Simulation summary

near-interface Si dangling bond with three Si back-bonds at Al2O3/Si(001), 0.5 Å into the Si from interface 2, the lower (001) face of Si against Al2O3, total charge 0, reaction: among the atoms of Si• + HCl, a step that breaks O-H; r2SCAN+rVV10 (remark: one path at one site in one model; the start was held apart, and is no minimum; the path dips below its end; the start differs between HSE06 and r2SCAN; not checked against measurements); reaction energy, ΔE 0.17 eV
surface formed when 9.4 F atoms per nm² are added to clean Ge(100) with p(2×2) dimer buckling, recoil ejection of F from the surface, primary knock-on atom F in the topmost position, 1 F–Ge bond to the slab, directed along the normal toward vacuum, 1.28 nm² cell, 0 K; HSE06 on r2SCAN geometries (remark: the same calculation in r2SCAN missed its lab check on differences between elements' cohesive energies); neutral F removal energy at frozen geometry 4.77 eV
SiC [P63mc], interstitial He at the single Shockley stacking fault (3,1) on (0001), 4H polytype, Zhdanov numbers counted towards the Si face, charge 0; HSE06 on r2SCAN geometries (VASP) (remark: not checked against measurements); segregation energy E_fault − E_bulk for the lowest site near the fault's middle -0.007 eV
one H_N substitutional defect at 2.4 Å depth under the ε-TaN(10-11) surface with N termination; r2SCAN+rVV10 on rescaled rev-vdW-DF2 geometries (remark: the same calculation in rev-vdW-DF2 missed its lab check on pure metals; metastable, as the impurity lies lower away from the site); substitution energy (H taken from gaseous ½ H2, N returned to gaseous NH3 minus 3/2 H2) 2.59 eV; energy of the impurity at this site relative to the same kind of site 4.8 Å deep (negative means more stable here) -0.51 eV
post-reaction complex of the ligand exchange HfH2Cl2 + SiH4 → HfH3Cl + SiH3Cl in the gas phase, total electron spin 0; ωB97X-D3(BJ); Hf–Cl distance (bond broken in the reaction) 2.69 Å; bond order (Mayer) of the Hf–Cl bond broken on going from reactants to products 0.34; Si–H distance (bond broken in the reaction) 1.88 Å; bond order (Mayer) of the Si–H bond broken on going from reactants to products 0.33; Hf–H separation for the bond created by the reaction 1.89 Å; Mayer bond order of the Hf–H bond formed in the reaction 0.61
Cu2Al3 [P-3m1], interstitial O, having pushed one Cu off its site; r²SCAN (remark: not checked against measurements; a lower pair with a displaced host atom isn't counted); defect formation energy relative to the lowest-energy O site at the Cu-rich limit where a native defect becomes spontaneous 0.00 eV; defect formation energy relative to the lowest-energy O site at the Al-rich limit where a native defect becomes spontaneous 0.31 eV; formation energy relative to the most stable O site, at the midpoint of the chemical potential range 0.08 eV
adsorbed HCOOH on Ir(111) with preadsorbed CO at 3.9 per nm², supercell area of 1.03 nm²; rev-vdW-DF2; closest O(ads)–Ir(surf) contact 2.19 Å; maximum O–C bond distance in the adsorbate 1.30 Å; C–H bond length in the adsorbate 1.10 Å; O–H bond length in the adsorbate 1.02 Å
amorphous indium gallium zinc oxide with an atomic ratio of In:Ga:Zn = 1:1:2, In atom (bonded to 6 O; 3.64 Å from the defect) at an O vacancy with one H 4.3 Å away (charge -1; as H on metal; the missing O was bonded to 2 In and 2 Zn; the metals nearest to the vacant site are In at 1.7 Å, Zn at 1.9 Å, Zn at 2.0 Å, Zn at 2.6 Å and Zn at 3.3 Å); r²SCAN (remark: such values missed their lab check, which had only other elements; a learned potential made the glass; it may ionize in a larger cell; metals trap two of the electrons, and in HSE06 such forms are almost never as stable as charge +1; includes a lasting rearrangement of the glass); nuclear quadrupole interaction constant C_Q(¹¹⁵In) 139 MHz; η (EFG) 0.63